Calculated properties

crystal	space group	theory	density ρ [g/cm³]	average nearest-neighbour interatomic distance [angstrom]	lattice constant a [angstrom]	unit-cell edge length b [angstrom]	lattice constant c [angstrom]	conventional unit cell angle β [degrees]
MgCd2Sc6In3	C2/m	r²SCAN	5.384	3.031	10.00	7.098	7.887	108.0